- Fr9Bi2Sb (Immm): hybrid DFT (HSE06) mean distance from Sb to its 8 nearest neighbours 4.086 Å
- Ti₄C₃O (Cmmm), neutral vacancy on the carbon sublattice (site 1 of 2), 32-atom supercell, referenced to the pure elements: r2SCAN+D3(BJ) formation energy 2.36 eV